Task: estimate the r²SCAN result for WRh₆Zn₅ (Cmmm).
Answer: resistivity times mean free path along worst axis 21.2 ×10⁻¹⁶ Ω m²

Q: What does r²SCAN give for Y₃Ir₂Ge₄ (C2/m)?
A: The wavelength (dip in reflectance) is 410 nm and the reflectance (dip in reflectance) is 41 %.

Task: estimate the r²SCAN result for LuSc₂Pd₄Si₄ (Immm).
Answer: states at the Fermi level per eV per atom of its element (Lu 5d) 0.76, states at the Fermi level per eV per atom of its element (Lu 4f) 0.002, states at the Fermi level per eV per atom of its element (Sc 3d) 0.65, states at the Fermi level per eV per atom of its element (Pd 4d) 0.28 and states at the Fermi level per eV per atom of its element (Si 3p) 0.38

Task: estimate the r²SCAN+rVV10 result for Cs₂CrPu₂Se₆ (C2/m).
Answer: nearest neighbours (Cr–Se) 2.61 Å, nearest neighbours (Pu–Se) 2.85 Å and nearest neighbours (Cs–Se) 3.55 Å

Task: estimate the r²SCAN result for Ca8Pd3Au2 (Cmmm).
Answer: nearest neighbours (Ca–Pd) 3.02 Å and nearest neighbours (Ca–Au) 3.09 Å

Task: estimate the r²SCAN result for Ti5Os2 (R-3m).
Answer: mean interband ε2 from 800 to 2500 nm 26

Q: What does r²SCAN give for CaAg6In6 (Immm)?
A: The energy of formation is -0.19 eV per atom.

Task: estimate the r²SCAN+rVV10 result for Th3P4-type Nd₃Te₄.
Answer: bulk modulus 63 GPa

Q: What does r²SCAN give for Mn2CoAu (P4/mmm)?
A: The energy of formation is -0.26 eV per atom.

Q: What does r²SCAN give for Pd3Zn7 (C2/m)?
A: The states at the Fermi level is 0.30 per eV per atom.

Task: estimate the r²SCAN result for Ba₂EuPtO₆ (Fm3̄m).
Answer: net moment 0.50 μB per atom

Task: estimate the r²SCAN result for NaGaP (C2/m).
Answer: distance to the next valence band 0.82 eV

Task: estimate the r²SCAN+U result for LiScVF₆ (P4₂nm).
Answer: Curie temperature 0.35 K, mean field temperature 0.83 K, Curie Weiss temperature 0.83 K and magnon bandwidth 0.36 meV

Q: What does r²SCAN+U give for NiFe(PO₄)₂ (P2₁/m)?
A: The mean Bader charge (Ni) is 1.56 e, the mean Bader charge (Fe) is 2.03 e, the mean Bader charge (P) is 3.87 e and the mean Bader charge (O) is -1.42 e.

Task: estimate the r²SCAN+rVV10 result for C₄H₁₄F₄N₂O₂V (P1̄).
Answer: elastic constant (C45) -1.1 GPa, elastic constant (C46) 0.9 GPa and elastic constant (C56) -0.4 GPa

Task: estimate the r²SCAN result for A15 V₃Sb.
Answer: field gradient Vzz (V) -2.08 ×10²¹ V/m², field gradient's asymmetry (V) 0.00, quadrupole coupling size (V) 2.62 MHz, highest NQR line (V) 0.561 MHz and field gradient Vzz (Sb) 0.00 ×10²¹ V/m²